First-principles data

Substitutional Si on the Sb site (SiSb) in RhGaSb (F4̄3m) (1-in-8 replacement) was studied in PBEsol, where its density of electronic states g(E) within roughly 0.4 eV on either side of the Fermi level equals 0.413 states/eV per atom.
InFeGa (Cmcm) was studied in PET-OMat-S (machine-learned potential), where its volume per atom equals 17.8 Å³ per atom.
the Ti₂Rh₆B (111) surface (Fm3̄m) (t_film = 4.5 Å) was studied in HSE06, where its work function φ equals 4.99 eV.
SmRhO₃ (Pnma) was studied in r²SCAN, where its calculated bandgap equals 0.46 eV.
Within EAM (force field), NiCu₂Al₂ (Cm) is found to have a Voigt–Reuss–Hill shear modulus of 22.78 GPa, a VRH-averaged elastic modulus E of 62.57 GPa, a Voigt-Reuss-Hill Poisson ratio ν_VRH of 0.373, a longitudinal wave speed cL in a polycrystal of 4.436 km s⁻¹, a S-wave velocity of the polycrystalline material of 1.995 km s⁻¹ and an elastic Debye temperature θD of 278.5 K.
The (110) surface of CaInAs (P4/nmm) (11.7 Å film) was studied in r²SCAN, where its avg. NN distance rNN equals 2.674 angstrom, its vertical distance between the film's topmost and bottommost nuclei equals 9.248 angstrom and its minimum distance between any two atoms equals 2.533 angstrom.
Within r²SCAN, the SrCuBi (112̄0) surface (P6₃/mmc) (t_film = 9.2 Å) is found to have a surface energy per unit area of 0.73 J/m².
Within PBEsol, a neutral La-on-In antisite in La2Zn2In (P4/mbm) (30-atom cell) is found to have a density of electronic states g(E) within roughly 0.4 eV on either side of the Fermi level of 0.870 states/eV per atom.
Within HSE06, a neutral Nb vacancy defect (VNb) (next to 1 C and 5 N) in Nb₃CN₂ (Cmc2₁) (24-atom host supercell, chemical potentials taken from the elemental phases) (remark: doubtful: it includes the strain energy of another functional's geometry) is found to have a defect formation enthalpy ΔHf of 3.43 eV.
Substitutional Bi on the Te site (BiTe) (site 2 of 2) in Cu₂CdSnSTe₃ (Cm) (1-in-12 replacement) was studied in SevenNet-0 (machine-learned potential), where its substitutional energy equals 0.91 eV.
Substitutional Se on the Sn site (SeSn) in perovskite BaSnO₃ (1-in-8 replacement) was studied in GAM (remark: doubtful: it includes the strain energy of another functional's geometry), where its substitutional energy equals 3.63 eV.
Al₂WO₆ (P3̄1m) was studied in PBEsol, where its total (electronic + ionic) dielectric constant equals 22.6.
Within r2SCAN+D3(BJ)-ATM, Se substituting for Cl in Cs2HfF4Cl2 (C2/m) (1 in 8) (remark: doubtful: it relaxed to a cell whose proportions differ from the given one's by over 8%) is found to have a total magnetic moment per cell of 1 μB and a maximum local spin moment of 0.669 μB.
HfZrAl (P6₃/mmc) was studied in rev-vdW-DF2, where its formation energy equals -0.32 eV per atom.
Fe₃GaSi₂ (P6/mmm) was studied in PBEsol, where its formation energy equals -0.39 eV per atom.
Within PBEsol, substitutional Fe on the Cr site (FeCr) in beta-Cr₂N (dopant: Fe, 5.56%) is found to have a density of electronic states g(E) within roughly 0.4 eV on either side of the Fermi level of 1.065 states/eV per atom, a spin polarisation in the vicinity of the Fermi level of -1.90 %, a total magnetic moment per cell of 1.254 μB and a maximum local spin moment of 1.246 μB.
A neutral P vacancy defect (VP) (next to 4 Al) in InAl₂N₂P (Cm) (cell size N_atoms = 36) was studied in HSE06, where its calculated maximum gap around the Fermi energy equals 0.814 eV, its calculated occupied-unoccupied gap equals 0.417 eV, its total magnetic moment per cell equals 1 μB and its maximum local spin moment equals 0.102 μB.
Substitutional Sb on the Cr site (SbCr) in WCrMn₄ (F4̄3m) (1-in-4 replacement) was studied in HISS, where its density of electronic states g(E) within roughly 0.4 eV on either side of the Fermi level equals 0.584 states/eV per atom.
In experiments on VOCl (Pmmn), the ordered moment is 1.48 μB (orthorhombic, for V, 4 K). Within rev-vdW-DF2, VOCl (Pmmn) is found to have a density of electronic states g(E) within roughly 0.2 eV on either side of the Fermi level of 0.785 states/eV per atom, a spin polarisation in the vicinity of the Fermi level of 100 % and a maximum local spin moment of 1.870 μB.
Within HISS+SOC, the ordered In₀.₅Ga₀.₅P₀.₂₅Sb₀.₇₅ (112̄0) surface (P3m1) (t_film = 8.7 Å) is found to have an E_vac − E_VBM of 5.25 eV.
The (11-20) surface of Ru4RhNi (P3m1) (8.0 Å film) was studied in HSE06, where its density of electronic states g(E) within roughly 0.2 eV on either side of the Fermi level equals 0.883 states/eV per atom.
Within r2SCAN+rVV10, the Ni₂SnSb (112̄0) surface (P6̄m2) (t_film = 3.9 Å) is found to have a surface energy per unit area of 1.24 J/m².
Within WC, the (010) surface of BaPd2SnSb (P21/m) (7.0 Å film) (remark: doubtful: it includes the strain energy of another functional's geometry) is found to have a surface energy per unit area of 0.94 J/m².
Within r²SCAN, a neutral As interstitial in Co3AsO8 (R-3m) (48-atom cell) is found to have a density of electronic states g(E) within roughly 0.4 eV on either side of the Fermi level of 0.338 states/eV per atom, a spin polarisation in the vicinity of the Fermi level of -58.33 %, a total magnetic moment per cell of 7 μB and a maximum local spin moment of 2.492 μB.
Within OFR2, NbMo₃Cu₂Al₆ (P3m1) is found to have a calculated bandgap of 0.00 eV.
Within HSE06, the (100) surface of Y2Pt2In (P4/mbm) (3.8 Å film) is found to have a work function φ of 2.75 eV.
Within LDA, substitutional Na on the W site (NaW) in W₂C (P3̄1m) (1-in-18 replacement) (remark: doubtful: it includes the strain energy of another functional's geometry) is found to have a substitutional energy of 1.84 eV.
A neutral Cu vacancy defect (VCu) (next to 7 Al and 5 Cu) in AgCu₂Al₅ (Cm) (24-atom host supercell, chemical potentials taken from the elemental phases) was studied in r²SCAN, where its defect formation enthalpy ΔHf equals 0.97 eV.
the Ru₃B (110) surface (Cmcm) (t_film = 5.3 Å) was studied in HSE06, where its calculated bandgap equals 0.00 eV.
The (001) surface of Ag2CuIn4 (C2/m) (16.2 Å film) was studied in r2SCAN+rVV10+SOC, where its density of electronic states g(E) within roughly 0.2 eV on either side of the Fermi level equals 0.424 states/eV per atom.
Substitutional Cl on the Se site (ClSe) (site 2 of 6) in ordered Hf₀.₂₅Zr₀.₇₅Se₁.₅Te₀.₅ (P3m1) (1-in-24 replacement) was studied in r2SCAN+D3(BJ), where its cell length a equals 3.817 angstrom, its lattice parameter c equals 25.38 angstrom, its mean dopant-site bond length (CN = 3) equals 2.682 angstrom and its ΔV_atom/V_atom equals -0.378 %.
the LiLuTe₂ (112̄0) surface (R3̄m) (t_film = 10.5 Å) was studied in r²SCAN, where its surface energy per unit area equals 0.66 J/m².